* amorphous In-Ga-Zn oxide (In:Ga:Zn = 3:1:1), H atom (neighbours In at 1.72 Å (which has 4 O), In at 2.18 Å (4 O); nearest O at 2.11 and 2.61 Å) at an O vacancy with one H 2.4 Å away (charge 0; as H on metal; the missing O was bonded to 3 In and 1 Ga; the metals nearest to the vacant site are Ga at 1.6 Å, In at 2.3 Å, In at 2.5 Å, In at 3.6 Å and Ga at 3.8 Å): r2SCAN (remark: not checked against measurements; a learned potential made the glass; it may ionize in a larger cell; this form is never the stable one in HSE06) isotropic part of the ¹H hyperfine tensor 92.4 MHz, principal value of A(¹H) with the smallest magnitude 90.4 MHz, intermediate-magnitude principal value of the ¹H hyperfine tensor 90.9 MHz, ¹H hyperfine interaction along the principal axis of strongest coupling 95.7 MHz
* low-density amorphous structure of InGaZnO4 at 5.24 grams per cubic centimetre, H atom (neighbours Zn at 1.68 Å (which has 3 O), Zn at 1.68 Å (3 O); nearest O at 2.87 and 2.94 Å) at an O vacancy holding one H (charge 0; as H on metal; the missing O was bonded to 1 In and 2 Zn; nearest metals Zn at 1.6 Å, Zn at 2.0 Å, In at 2.1 Å, Zn at 3.8 Å and In at 4.0 Å): LAK on r²SCAN geometries (remark: not checked against measurements; a learned potential made the glass; it may ionize in a larger cell; this form is never the stable one in HSE06) isotropic part of the ¹H hyperfine tensor 103 MHz, principal value of A(¹H) with the smallest magnitude 98.0 MHz, intermediate-magnitude principal value of the ¹H hyperfine tensor 99.0 MHz, ¹H hyperfine interaction along the principal axis of strongest coupling 113 MHz
* amorphous Ga-Zn-O with Ga:Zn = 1:5, H atom (neighbours Zn at 1.62 Å (which has 3 O), Zn at 1.73 Å (3 O); nearest O at 2.55 and 2.76 Å) at an O vacancy holding one H (charge 0; as H on metal; the missing O was bonded to 4 Zn; nearest metals Zn at 1.8 Å, Zn at 1.9 Å, Zn at 2.1 Å, Zn at 2.4 Å and Zn at 3.6 Å): LAK on r²SCAN geometries (remark: not checked against measurements; a learned potential made the glass; this form is never the stable one in HSE06) isotropic part of the ¹H hyperfine tensor 2.6 MHz, principal value of A(¹H) with the smallest magnitude 1.3 MHz, intermediate-magnitude principal value of the ¹H hyperfine tensor 2.0 MHz, ¹H hyperfine interaction along the principal axis of strongest coupling 4.4 MHz
* In-Ga-Zn oxide (amorphous, 5:1:3 metal atomic ratio), H atom (neighbours Zn at 1.62 Å (which has 3 O), Zn at 1.68 Å (3 O); nearest O at 2.51 and 2.55 Å) at an O vacancy holding one H (charge 0; as H on metal; the missing O was bonded to 1 Ga and 2 Zn; nearest metals Zn at 1.6 Å, Zn at 2.0 Å, Ga at 2.3 Å, In at 3.1 Å and Ga at 3.4 Å): LAK on r²SCAN geometries (remark: not checked against measurements; a learned potential made the glass; it may ionize in a larger cell; this form is never the stable one in HSE06) isotropic part of the ¹H hyperfine tensor 11.5 MHz, principal value of A(¹H) with the smallest magnitude 10.6 MHz, intermediate-magnitude principal value of the ¹H hyperfine tensor 10.7 MHz, ¹H hyperfine interaction along the principal axis of strongest coupling 13.2 MHz